Relaxed structures from a DFT study of interstitial Pt in B4C (Cm)

They can include metastable forms and reference structures, such as a clean host or a free molecule. Learned potentials proposed many of the starting structures, and made any amorphous part.

A periodic cell (B96C24Pt, charge -3, net moment 1 μB), relaxed in HSE06 with forces of up to 0.12 eV/Å left:
121
Lattice="-4.8622 0 8.8409 -8.7521 -5.594 -0.0004 8.7521 -5.594 0.0004" pbc="T T T"
B 4.356 -8.39 0.02
B 0.828 -9.735 0.516
B 0.831 -7.048 0.52
B 5.241 -6.969 0.528
B -3.445 -6.899 0.55
B -3.509 -4.218 0.527
B 0.743 -4.149 0.501
B 0.754 -1.44 0.495
B 5.3 -4.295 0.553
B -1.974 -9.287 1.339
B -1.969 -7.496 1.347
B -6.484 -6.351 1.315
B 2.273 -4.839 1.31
B -2.019 -3.695 1.324
B -2.018 -1.9 1.322
B -0.599 -10.256 1.419
B 2.306 -6.578 1.361
B -0.599 -6.523 1.426
B -0.631 -4.716 1.423
B -6.444 -4.614 1.355
Pt 2.935 -2.796 1.435
B -0.627 -0.878 1.422
B 3.791 -7.488 1.454
B -4.961 -3.695 1.454
B -4.791 -6.699 1.668
B 3.955 -4.506 1.655
B 0.88 -9.743 2.271
B 0.881 -7.037 2.271
B 5.342 -6.952 2.293
B -3.408 -4.228 2.29
B 0.867 -4.213 2.266
B 0.871 -1.376 2.264
B -3.281 -9.897 2.355
B -3.267 -6.875 2.352
B -2.513 -8.392 2.788
B -7.009 -5.551 2.821
B 1.742 -5.635 2.822
B -2.557 -2.795 2.785
B -8.778 -5.572 2.919
B -0.024 -5.612 2.923
B -4.347 -2.795 2.906
B -4.282 -8.377 3
C 1.062 -8.39 3.097
B -4.648 -5.803 3.071
B 4.101 -5.382 3.07
C 1.068 -2.794 3.088
C 5.585 -5.645 3.154
C -3.167 -5.531 3.151
B -0.274 -8.391 3.577
B -0.271 -2.804 3.575
C -5.913 -5.606 3.983
C 2.838 -5.582 3.985
C -1.598 -8.392 4.113
C -1.605 -2.796 4.091
B -6.8 -8.389 4.423
C -5.038 -8.387 4.443
C -9.467 -5.584 4.427
C -0.715 -5.599 4.429
B -6.782 -2.798 4.395
C -5.063 -2.795 4.38
B -2.431 -5.56 4.473
B -2.432 -0.033 4.472
B -5.924 -6.931 4.904
B 2.857 -6.919 4.879
B -5.891 -4.268 4.878
B 2.832 -4.253 4.904
B -1.569 -9.756 4.967
B -1.567 -7.024 4.963
B -1.551 -4.152 4.979
B -1.549 -1.439 4.976
B -4.428 -1.899 5.747
B -4.443 -9.293 5.784
B -7.381 -7.477 5.833
B -4.443 -7.488 5.781
B 1.387 -7.475 5.809
B -8.81 -6.49 5.779
B -0.056 -6.496 5.769
B -8.808 -4.693 5.766
B -0.056 -4.699 5.78
B -7.366 -3.711 5.81
B -4.427 -3.697 5.75
B 1.373 -3.709 5.833
B -3.012 -10.285 5.869
B -3.011 -6.494 5.87
B -3.002 -4.673 5.878
B -3.003 -0.916 5.878
B 2.884 -6.963 6.648
B -5.868 -4.226 6.647
B -1.498 -9.766 6.707
B -5.887 -6.964 6.676
B -1.496 -7.013 6.704
B -1.494 -4.156 6.718
B 2.866 -4.22 6.675
B -1.494 -1.432 6.712
B -5.029 -8.389 7.208
B -9.375 -5.588 7.22
B -0.621 -5.596 7.22
B -5.014 -2.796 7.168
B -6.821 -8.392 7.316
B -11.178 -5.595 7.332
B -2.424 -5.593 7.335
B -6.797 -2.797 7.278
C -1.382 -8.389 7.54
C -5.753 -5.594 7.493
C 2.999 -5.592 7.492
C -1.386 -2.789 7.508
B -2.736 -8.389 7.996
B -7.081 -5.588 8.01
B 1.674 -5.6 8.013
B -2.649 -2.808 8.334
C -4.085 -8.39 8.487
C 0.339 -5.645 8.483
C -8.416 -5.544 8.485
C -4.137 -2.798 8.457
C -7.571 -8.393 8.836
C -11.947 -5.561 8.806
B -4.91 -5.608 8.829
C -3.193 -5.629 8.809
B 3.839 -5.58 8.827
C -7.519 -2.795 8.801
B -0.454 -2.793 8.771

A periodic cell (B96C24Pt, charge +4), relaxed in DD-RSH-CAM with forces of up to 0.21 eV/Å left:
121
Lattice="-4.8622 0 8.8409 -8.7521 -5.594 -0.0004 8.7521 -5.594 0.0004" pbc="T T T"
B 2.546 -2.633 0.107
B 0.837 -9.743 0.483
B 0.847 -7.037 0.485
B 5.251 -6.98 0.507
B -3.505 -6.944 0.481
B -3.511 -4.253 0.494
B 5.236 -4.259 0.496
B 0.812 -4.205 0.518
B 0.855 -1.423 0.485
B -2.031 -9.304 1.32
B -2.025 -7.492 1.314
B -6.434 -6.488 1.257
B 2.358 -6.513 1.321
B -6.392 -4.687 1.285
B 2.312 -4.715 1.296
B -2.029 -3.715 1.34
B -2.019 -1.922 1.34
B -0.603 -10.297 1.394
B -4.963 -7.493 1.366
B 3.787 -7.482 1.356
B -0.606 -6.5 1.391
B -0.619 -4.697 1.411
B -4.966 -3.722 1.366
B 3.754 -3.69 1.365
B -0.603 -0.928 1.396
B 0.92 -9.77 2.228
B 0.907 -7.011 2.226
B 5.29 -6.975 2.247
B -3.47 -4.227 2.249
B 0.906 -1.43 2.242
B -3.451 -6.95 2.259
B 0.901 -4.176 2.257
B 5.283 -4.233 2.253
B -6.955 -5.602 2.747
B -2.622 -8.389 2.776
B 1.795 -5.59 2.763
B -4.45 -2.785 2.796
B -2.604 -2.812 2.794
B -4.404 -8.383 2.88
B -8.753 -5.607 2.868
B 0.001 -5.597 2.879
C 0.951 -8.384 3.018
C -3.31 -5.587 3.112
C 5.412 -5.598 3.07
C 1.047 -2.796 3.061
B -0.385 -8.385 3.499
B -4.67 -5.596 3.542
B 4.068 -5.601 3.558
B -0.301 -2.798 3.552
C -6.017 -5.596 4.039
C -1.689 -8.387 4.07
C 2.721 -5.561 4.052
C -5.368 -2.766 4.115
C -1.639 -2.819 4.095
B 1.785 -8.347 4.336
C -5.107 -8.369 4.36
C -9.476 -5.607 4.361
B -2.404 -5.608 4.423
C -0.684 -5.603 4.388
B 6.303 -5.587 4.379
B 1.92 -2.788 4.386
B -6.09 -4.187 4.774
B -1.572 -9.751 4.912
B -1.564 -7.051 4.943
B -5.963 -6.942 4.912
B 2.75 -6.943 4.865
B 2.811 -4.21 4.908
B -1.583 -1.437 4.919
B -1.467 -4.186 4.962
Pt -4.145 -3.56 5.555
B -4.431 -9.26 5.724
B -4.438 -7.471 5.742
B -8.83 -6.512 5.736
B -8.821 -4.713 5.734
B -3.006 -10.234 5.823
B -7.401 -7.476 5.826
B 1.338 -7.489 5.825
B -0.045 -6.518 5.758
B 0.037 -4.733 5.764
B -7.414 -3.706 5.81
B 1.395 -3.692 5.834
B -2.98 -6.534 5.885
B -4.507 -1.538 5.871
B -2.996 -0.827 5.854
B -2.724 -4.823 6.024
B -5.853 -9.781 6.652
B -1.485 -9.765 6.667
B -1.441 -7.065 6.701
B -5.882 -6.95 6.658
B 2.812 -6.92 6.687
B -5.899 -4.2 6.667
B -1.523 -1.407 6.675
B -1.319 -4.23 6.76
B -4.989 -8.369 7.181
B -0.517 -5.655 7.232
B -9.373 -5.594 7.192
B -6.78 -8.377 7.298
B -11.164 -5.566 7.305
B -2.96 -3.206 7.274
B -6.824 -2.797 7.321
B -5.019 -2.706 7.304
B -2.303 -5.679 7.412
C -5.723 -5.551 7.443
C -1.347 -8.421 7.497
C 3.022 -5.539 7.473
C -1.455 -2.782 7.533
B -7.08 -5.607 7.923
B -2.698 -8.408 7.971
B 1.7 -5.581 7.986
C -4.047 -8.387 8.466
C -8.412 -5.604 8.463
C 0.38 -5.62 8.521
C -3.931 -2.85 8.511
C -7.493 -8.395 8.79
C -11.917 -5.564 8.765
B -4.898 -5.602 8.796
C -3.143 -5.621 8.815
B 3.865 -5.588 8.792
B -9.238 -2.819 8.801
C -7.525 -2.813 8.806
B -0.436 -2.81 8.775

A periodic cell (B96C24Pt, charge +3, net moment 1 μB), relaxed in DD-RSH-CAM with forces of up to 0.16 eV/Å left:
121
Lattice="-4.8622 0 8.8409 -8.7521 -5.594 -0.0004 8.7521 -5.594 0.0004" pbc="T T T"
B 2.531 -2.625 0.072
B 0.839 -9.741 0.48
B 0.846 -7.04 0.487
B 5.253 -6.983 0.509
B -3.516 -6.947 0.476
B -3.509 -4.255 0.502
B 5.226 -4.259 0.491
B 0.805 -4.206 0.528
B 0.842 -1.421 0.485
B -2.039 -9.302 1.314
B -2.036 -7.493 1.311
B -6.441 -6.485 1.252
B 2.356 -6.518 1.324
B -6.392 -4.689 1.285
B 2.31 -4.725 1.299
B -2.027 -3.719 1.347
B -2.018 -1.923 1.341
B -0.604 -10.29 1.392
B -4.976 -7.498 1.358
B 3.79 -7.487 1.361
B -0.609 -6.506 1.396
B -0.619 -4.706 1.418
B -4.964 -3.722 1.374
B 3.745 -3.697 1.361
B -0.609 -0.92 1.393
B 0.921 -9.77 2.227
B 0.907 -7.02 2.232
B 5.293 -6.974 2.249
B 5.277 -4.233 2.249
B 0.899 -1.429 2.235
B -3.464 -6.949 2.258
B -3.468 -4.232 2.259
B 0.897 -4.184 2.261
B -6.962 -5.61 2.737
B -2.626 -8.39 2.77
B 1.792 -5.595 2.766
B -4.442 -2.782 2.806
B -2.601 -2.813 2.795
B -4.411 -8.384 2.873
B -8.755 -5.604 2.862
B 0.001 -5.606 2.884
C 0.973 -8.39 3.027
C -3.323 -5.599 3.119
C 5.409 -5.595 3.071
C 1.037 -2.797 3.06
B -0.362 -8.388 3.507
B 4.068 -5.61 3.577
B -4.672 -5.547 3.611
B -0.308 -2.803 3.561
C -6.047 -5.602 4.019
C 2.716 -5.559 4.05
C -1.677 -8.388 4.053
C -1.646 -2.82 4.104
C -5.335 -2.75 4.138
B 1.824 -8.361 4.342
C -5.113 -8.371 4.354
C -9.472 -5.602 4.357
B -2.403 -5.628 4.423
C -0.687 -5.611 4.389
B 6.308 -5.573 4.379
B 1.915 -2.787 4.385
B -6.072 -4.216 4.798
B -1.556 -9.744 4.907
B -1.549 -7.063 4.942
B -5.964 -6.941 4.904
B 2.774 -6.927 4.888
B 2.806 -4.21 4.906
B -1.586 -1.428 4.923
B -1.485 -4.199 4.967
Pt -4.133 -3.561 5.557
B -4.434 -9.262 5.718
B -4.44 -7.473 5.732
B -8.825 -6.498 5.734
B -8.808 -4.699 5.732
B -2.993 -10.218 5.815
B -7.399 -7.471 5.823
B 1.359 -7.484 5.829
B -0.038 -6.528 5.759
B 0.024 -4.734 5.767
B -7.395 -3.7 5.812
B 1.387 -3.69 5.832
B -2.995 -0.799 5.848
B -2.965 -6.564 5.881
B -4.488 -1.542 5.888
B -2.753 -4.865 6.012
B -5.858 -9.776 6.649
B -5.874 -4.207 6.648
B -1.477 -9.758 6.663
B -1.437 -7.076 6.699
B -5.879 -6.947 6.652
B 2.819 -6.899 6.689
B -1.513 -1.391 6.665
B -1.347 -4.24 6.751
B -4.991 -8.366 7.174
B -0.526 -5.658 7.229
B -9.367 -5.588 7.184
B -6.783 -8.373 7.291
B -11.161 -5.558 7.296
B -3.004 -3.19 7.253
B -6.783 -2.799 7.331
B -4.987 -2.664 7.294
B -2.308 -5.694 7.404
C -1.335 -8.425 7.503
C -5.729 -5.557 7.453
C 3.008 -5.521 7.483
C -1.476 -2.774 7.509
B -7.082 -5.595 7.933
B -2.691 -8.405 7.964
B 1.687 -5.581 7.983
C -4.043 -8.387 8.458
C -8.416 -5.602 8.465
C 0.369 -5.624 8.521
C -3.929 -2.854 8.539
C -7.502 -8.396 8.782
C -11.919 -5.563 8.759
B -4.902 -5.605 8.801
C -3.146 -5.628 8.816
B 3.86 -5.581 8.792
B -9.229 -2.823 8.806
C -7.513 -2.818 8.809
B -0.456 -2.814 8.764

A periodic cell (B96C24Pt, charge +2), relaxed in DD-RSH-CAM with forces of up to 0.23 eV/Å left:
121
Lattice="-4.8622 0 8.8409 -8.7521 -5.594 -0.0004 8.7521 -5.594 0.0004" pbc="T T T"
B 0.874 -9.758 0.507
B 0.835 -7.074 0.501
B -3.41 -6.9 0.491
B 5.244 -6.945 0.521
B -3.519 -4.217 0.515
B 5.36 -4.232 0.495
B 0.687 -4.147 0.473
B 0.799 -1.44 0.471
B -1.924 -9.278 1.342
B -1.954 -7.495 1.325
B -6.345 -6.377 1.309
B 2.179 -4.94 1.293
B -6.379 -4.655 1.343
B -2.04 -3.693 1.344
B -2.012 -1.899 1.343
B -0.544 -10.275 1.422
B 3.804 -7.483 1.426
B -4.748 -7.402 1.425
B 2.335 -6.592 1.362
B -0.582 -6.517 1.427
B -0.656 -4.714 1.435
B -4.956 -3.69 1.424
B 4.146 -3.561 1.436
B -0.595 -0.901 1.428
Pt 2.268 -2.976 1.475
B -3.32 -9.812 2.293
B 0.944 -9.765 2.268
B 0.896 -7.069 2.278
B 5.308 -6.955 2.269
B -3.337 -6.918 2.302
B -3.455 -4.206 2.27
B 0.873 -1.398 2.32
B 0.77 -4.227 2.352
B -2.45 -8.37 2.808
B 1.756 -5.665 2.814
B -6.93 -5.577 2.793
B -2.593 -2.788 2.789
B -0.047 -5.654 2.93
B -8.746 -5.569 2.913
B -4.377 -2.787 2.899
B -4.202 -8.347 2.961
C 1.073 -8.418 3.089
C -3.276 -5.563 3.11
C 5.457 -5.585 3.105
C 0.977 -2.787 3.231
B -0.238 -8.409 3.638
B -4.625 -5.565 3.59
B 4.106 -5.609 3.582
B -0.364 -2.803 3.686
C -1.576 -8.38 4.123
C -5.979 -5.592 4.065
C 2.749 -5.592 4.052
C -1.708 -2.795 4.103
C -5.044 -8.381 4.393
B 1.94 -8.394 4.406
B -11.181 -5.596 4.427
C -9.459 -5.591 4.396
B -2.433 -5.578 4.441
C -0.726 -5.597 4.418
C -5.094 -2.794 4.377
B -6.801 -8.39 4.459
B 2.802 -6.953 4.924
B -5.92 -6.948 4.933
B -5.948 -4.232 4.928
B 2.824 -4.238 4.93
B -1.56 -9.753 4.954
B -1.566 -7.02 4.965
B -1.583 -4.146 4.971
B -1.575 -1.437 4.957
B -4.414 -9.298 5.747
B -4.412 -7.492 5.75
B -4.445 -3.693 5.742
B -4.441 -1.894 5.736
B -2.998 -10.278 5.85
B 1.353 -7.474 5.834
B -8.805 -6.504 5.764
B -0.064 -6.48 5.772
B -8.809 -4.703 5.754
B -0.059 -4.678 5.774
B -7.398 -3.703 5.838
B -7.362 -7.476 5.862
B -3.007 -6.493 5.858
B -3.02 -4.672 5.867
B 1.387 -3.702 5.869
B -3.013 -0.906 5.859
B -1.484 -9.764 6.693
B -5.84 -6.966 6.674
B -1.491 -7.008 6.702
B 2.871 -6.959 6.666
B -5.88 -4.215 6.666
B -1.496 -4.151 6.717
B 2.906 -4.223 6.676
B -1.488 -1.427 6.695
B -5.031 -2.788 7.15
B -4.963 -8.397 7.186
B -9.368 -5.593 7.207
B -0.623 -5.578 7.223
B -6.723 -8.384 7.311
B -11.161 -5.595 7.318
B -2.428 -5.595 7.326
B -6.808 -2.79 7.307
C -1.351 -8.386 7.507
C -5.734 -5.596 7.484
C 3.028 -5.59 7.499
C -1.322 -2.774 7.533
B 1.675 -5.617 7.95
B -7.086 -5.543 7.923
B -2.698 -8.403 7.963
B -2.648 -2.837 8.143
C -4.111 -2.796 8.397
C -4.038 -8.415 8.484
C -8.402 -5.557 8.482
C 0.347 -5.589 8.497
B -9.068 -8.36 8.754
C -7.403 -8.373 8.789
B -0.496 -8.381 8.828
C -3.2 -5.67 8.789
C -11.888 -5.592 8.802
B -4.935 -5.634 8.825
B 3.865 -5.582 8.827
C -7.523 -2.786 8.81

A periodic cell (B96C24Pt, charge +1, net moment 1 μB), relaxed in DD-RSH-CAM with forces of up to 0.20 eV/Å left:
121
Lattice="-4.8622 0 8.8409 -8.7521 -5.594 -0.0004 8.7521 -5.594 0.0004" pbc="T T T"
B 0.846 -9.724 0.517
B 0.848 -7.056 0.516
B 5.248 -6.956 0.521
B -3.426 -6.933 0.472
B 5.331 -4.257 0.471
B -3.503 -4.232 0.52
B 0.809 -4.18 0.494
B 0.81 -1.412 0.494
B -1.966 -9.277 1.335
B -1.967 -7.506 1.332
B -6.361 -6.292 1.31
B 2.39 -4.9 1.306
B -2.009 -3.697 1.343
B -2.008 -1.899 1.342
B -0.578 -10.253 1.421
B 3.809 -7.497 1.435
B -4.807 -7.1 1.373
B 2.347 -6.597 1.371
B -0.579 -6.524 1.422
B -0.601 -4.703 1.425
B -6.405 -4.594 1.368
B 3.949 -4.089 1.368
B -4.944 -3.689 1.437
B -0.6 -0.886 1.428
Pt 2.5 -2.8 1.663
B 0.902 -9.728 2.28
B 0.902 -7.051 2.278
B 5.32 -6.965 2.276
B -7.896 -6.94 2.31
B -3.372 -6.939 2.282
B -3.431 -4.221 2.273
B 0.855 -4.245 2.31
B 5.382 -4.247 2.281
B -2.539 -8.389 2.789
B 1.776 -5.652 2.807
B -6.975 -5.534 2.808
B -2.572 -2.796 2.793
B -4.295 -8.389 2.927
B -0.017 -5.636 2.919
B -8.768 -5.549 2.919
B -4.356 -2.796 2.906
C 1.054 -8.389 3.118
C -3.272 -5.578 3.114
C 5.48 -5.606 3.115
C 1.031 -2.791 3.163
B -4.637 -5.596 3.547
B -0.281 -8.391 3.609
B 4.116 -5.591 3.552
B -0.332 -2.799 3.56
C -1.622 -8.391 4.094
C -5.986 -5.589 4.057
C 2.765 -5.596 4.057
C -1.647 -2.796 4.095
C -5.057 -8.389 4.404
B -11.18 -5.6 4.436
C -9.469 -5.579 4.407
B -2.428 -5.589 4.436
C -0.717 -5.605 4.407
B -6.807 -2.797 4.415
C -5.082 -2.796 4.386
B -6.82 -8.391 4.462
B 2.817 -6.953 4.932
B -5.936 -6.948 4.934
B -5.933 -4.233 4.931
B 2.817 -4.238 4.933
B -1.574 -9.746 4.955
B -1.571 -7.034 4.953
B -1.567 -4.156 4.958
B -1.564 -1.436 4.957
B -4.43 -1.899 5.749
B -4.429 -9.293 5.758
B -4.428 -7.492 5.757
B 1.369 -7.479 5.844
B -8.811 -6.491 5.768
B -0.061 -6.499 5.762
B -8.814 -4.69 5.76
B -0.059 -4.699 5.767
B -7.383 -3.705 5.845
B -4.43 -3.697 5.751
B -3.008 -10.278 5.856
B -7.383 -7.476 5.86
B -3.008 -6.501 5.857
B -3.008 -4.683 5.86
B 1.37 -3.709 5.862
B -3.008 -0.907 5.862
B -1.493 -9.759 6.699
B -5.86 -6.966 6.68
B -1.493 -7.02 6.696
B 2.89 -6.964 6.677
B -5.863 -4.222 6.676
B -1.491 -4.17 6.704
B 2.892 -4.219 6.678
B -1.49 -1.422 6.702
B -4.991 -8.389 7.198
B -9.369 -5.586 7.211
B -0.616 -5.599 7.211
B -5.005 -2.795 7.18
B -6.771 -8.39 7.319
B -11.17 -5.585 7.327
B -2.418 -5.603 7.327
B -6.791 -2.796 7.319
C -1.355 -8.389 7.524
C -5.715 -5.6 7.494
C 3.04 -5.585 7.494
C -1.351 -2.795 7.522
B -7.065 -5.556 7.934
B 1.69 -5.633 7.933
B -2.706 -8.39 7.978
B -2.689 -2.795 8.062
C -4.052 -8.391 8.481
C -8.389 -5.561 8.468
C 0.366 -5.627 8.466
C -4.086 -2.794 8.464
B -4.884 -11.159 8.826
B -9.225 -8.393 8.835
C -7.472 -8.39 8.807
C -11.922 -5.564 8.802
B -4.885 -5.623 8.825
C -3.172 -5.622 8.799
B -9.236 -2.798 8.838
C -7.511 -2.795 8.816

A periodic cell (B96C24Pt), relaxed in DD-RSH-CAM:
121
Lattice="-4.8622 0 8.8409 -8.7521 -5.594 -0.0004 8.7521 -5.594 0.0004" pbc="T T T"
B 0.842 -9.726 0.517
B 0.845 -7.054 0.517
B 5.243 -6.953 0.519
B -3.427 -6.941 0.478
B -3.507 -4.234 0.517
B 0.792 -4.158 0.499
B 5.332 -4.248 0.476
B 0.794 -1.43 0.499
B -1.964 -9.279 1.338
B -1.966 -7.502 1.335
B -6.313 -6.285 1.306
B 2.45 -4.91 1.302
B -2.016 -3.697 1.343
B -2.016 -1.899 1.341
B -0.58 -10.259 1.423
B 3.801 -7.497 1.43
B -4.805 -7.156 1.39
B 2.336 -6.597 1.362
B -0.58 -6.518 1.424
B -0.605 -4.698 1.433
B -6.416 -4.594 1.359
B 3.954 -4.036 1.388
B -4.951 -3.689 1.431
B -0.606 -0.89 1.435
Pt 2.379 -2.804 1.542
B 0.902 -9.733 2.275
B 0.902 -7.046 2.274
B 5.311 -6.963 2.272
B -3.375 -6.939 2.283
B -3.44 -4.223 2.27
B 0.842 -4.223 2.329
B 5.381 -4.249 2.283
B 0.845 -1.365 2.327
B -2.535 -8.389 2.789
B 1.779 -5.64 2.795
B -6.974 -5.545 2.795
B -2.587 -2.796 2.792
B -4.311 -8.39 2.889
B -8.765 -5.557 2.919
B -0.012 -5.629 2.919
B -4.365 -2.796 2.898
C 1.052 -8.39 3.111
C -3.264 -5.579 3.116
C 5.489 -5.607 3.118
C 0.994 -2.793 3.222
B -4.639 -5.615 3.51
B 4.113 -5.57 3.51
B -0.282 -8.392 3.602
B -0.347 -2.798 3.635
C -5.982 -5.59 4.048
C 2.769 -5.594 4.048
C -1.619 -8.391 4.099
C -1.685 -2.796 4.102
C -5.064 -8.388 4.386
B 1.942 -8.391 4.409
C -9.466 -5.583 4.409
B -2.426 -5.584 4.439
C -0.714 -5.601 4.408
C -5.086 -2.795 4.379
B -2.425 -0.011 4.44
B -6.811 -8.39 4.466
B 2.818 -6.951 4.922
B -5.93 -6.947 4.929
B -5.932 -4.234 4.922
B 2.823 -4.238 4.928
B -1.57 -9.75 4.955
B -1.567 -7.03 4.953
B -1.574 -4.151 4.968
B -1.571 -1.442 4.968
B -4.42 -9.292 5.747
B -4.419 -7.492 5.745
B -4.432 -3.697 5.746
B -4.432 -1.899 5.743
B 1.367 -7.476 5.836
B -8.811 -6.501 5.774
B -0.06 -6.492 5.76
B -8.813 -4.697 5.759
B -0.059 -4.688 5.772
B -7.385 -3.708 5.838
B -3.004 -10.281 5.854
B -7.37 -7.476 5.867
B -3.003 -6.499 5.855
B -3.009 -4.682 5.866
B 1.382 -3.707 5.869
B -3.009 -0.909 5.868
B -1.491 -9.764 6.698
B -5.848 -6.963 6.677
B -1.49 -7.017 6.696
B 2.887 -6.964 6.668
B -5.867 -4.221 6.668
B -1.495 -4.158 6.716
B 2.905 -4.221 6.676
B -1.493 -1.435 6.715
B -4.975 -8.389 7.186
B -9.368 -5.593 7.211
B -0.615 -5.593 7.212
B -5.011 -2.795 7.162
B -6.747 -8.39 7.321
B -11.17 -5.586 7.329
B -2.417 -5.602 7.33
B -6.794 -2.796 7.308
C -1.357 -8.39 7.519
C -5.71 -5.597 7.496
C 3.043 -5.588 7.495
C -1.352 -2.796 7.541
B -7.06 -5.562 7.941
B 1.694 -5.628 7.938
B -2.706 -8.388 7.983
B -2.647 -2.796 8.237
C -4.109 -2.792 8.424
C -4.053 -8.389 8.482
C -8.387 -5.566 8.47
C 0.369 -5.621 8.469
B -4.879 -11.169 8.831
B -9.161 -8.395 8.815
C -7.448 -8.39 8.798
B -0.487 -8.392 8.835
C -11.913 -5.562 8.809
B -4.877 -5.611 8.831
C -3.159 -5.624 8.809
C -7.516 -2.795 8.812

A periodic cell (B96C24Pt, charge -1, net moment 1 μB), relaxed in DD-RSH-CAM with forces of up to 0.10 eV/Å left:
121
Lattice="-4.8622 0 8.8409 -8.7521 -5.594 -0.0004 8.7521 -5.594 0.0004" pbc="T T T"
B 4.367 -8.392 0.01
B 4.363 -2.802 0.006
B 0.827 -9.724 0.516
B 0.833 -7.055 0.516
B 5.245 -6.963 0.526
B -3.445 -6.913 0.535
B 5.31 -4.275 0.534
B -3.503 -4.224 0.525
B 0.788 -4.163 0.496
B 0.786 -1.426 0.495
B -1.969 -9.278 1.334
B -1.969 -7.501 1.333
B -6.446 -6.291 1.335
B 2.315 -4.898 1.337
B -2.012 -3.693 1.331
B -2.013 -1.901 1.328
B -0.595 -10.259 1.418
B 2.313 -6.604 1.367
B -0.593 -6.519 1.42
B -0.61 -4.698 1.424
B -6.44 -4.585 1.364
B -0.613 -0.89 1.426
B 3.801 -7.492 1.452
B -4.951 -3.694 1.453
Pt 2.706 -2.796 1.456
B -4.807 -6.847 1.61
B 3.95 -4.334 1.612
B -3.291 -9.893 2.333
B 0.876 -9.734 2.28
B 0.878 -7.045 2.278
B 5.333 -6.955 2.287
B -3.293 -6.887 2.333
B -3.416 -4.23 2.285
B 0.878 -4.219 2.286
B 0.876 -1.369 2.284
B -2.52 -8.39 2.805
B 1.74 -5.646 2.83
B -7.013 -5.538 2.829
B -2.563 -2.795 2.793
B -8.784 -5.564 2.922
B -0.03 -5.622 2.922
B -4.344 -2.797 2.909
B -4.277 -8.39 2.988
C 1.055 -8.389 3.11
B -4.661 -5.821 3.114
C -3.199 -5.551 3.143
C 5.552 -5.632 3.146
B 4.09 -5.369 3.115
C 1.05 -2.794 3.122
B -0.267 -8.39 3.625
B -0.293 -2.796 3.595
C -5.921 -5.608 3.984
C 2.83 -5.581 3.987
C -1.607 -8.391 4.116
C -1.627 -2.795 4.098
B -6.806 -8.39 4.436
C -5.052 -8.39 4.429
C -9.474 -5.586 4.423
C -0.72 -5.598 4.423
B -6.778 -2.798 4.396
C -5.06 -2.795 4.376
B -2.438 -5.569 4.465
B -2.438 -0.028 4.466
B -5.928 -6.931 4.907
B 2.862 -6.922 4.879
B -5.887 -4.267 4.877
B 2.826 -4.255 4.906
B -1.574 -9.756 4.969
B -1.569 -7.025 4.966
B -1.561 -4.152 4.976
B -1.558 -1.441 4.976
B -4.423 -3.699 5.746
B -4.424 -1.899 5.743
B -4.44 -9.297 5.775
B -7.381 -7.474 5.84
B -4.439 -7.489 5.773
B 1.389 -7.474 5.809
B -8.809 -6.492 5.777
B -0.052 -6.497 5.766
B -8.807 -4.693 5.764
B -0.055 -4.699 5.775
B -7.363 -3.714 5.81
B 1.372 -3.711 5.841
B -3.013 -10.285 5.87
B -3.011 -6.497 5.872
B -3.005 -4.676 5.878
B -3.005 -0.916 5.88
B 2.89 -6.961 6.648
B -5.862 -4.227 6.646
B -1.493 -9.764 6.709
B -5.879 -6.962 6.675
B -1.49 -7.017 6.706
B -1.488 -4.165 6.72
B 2.873 -4.224 6.674
B -1.486 -1.428 6.72
B -5.023 -8.39 7.204
B -9.366 -5.589 7.223
B -0.612 -5.597 7.222
B -5.015 -2.796 7.16
B -6.817 -8.392 7.317
B -11.171 -5.589 7.339
B -2.417 -5.6 7.339
B -6.794 -2.797 7.285
C -1.372 -8.39 7.537
C -5.732 -5.593 7.491
C 3.018 -5.594 7.49
C -1.364 -2.796 7.533
B -2.729 -8.39 7.985
B -7.071 -5.568 7.973
B 1.681 -5.621 7.973
B -2.672 -2.794 8.2
C -4.118 -2.794 8.442
C -4.079 -8.389 8.481
C -8.399 -5.559 8.488
C 0.354 -5.628 8.488
C -7.56 -8.39 8.838
B -4.897 -5.615 8.825
C -3.178 -5.633 8.811
B 3.852 -5.572 8.824
C -11.936 -5.549 8.809
C -7.515 -2.795 8.802
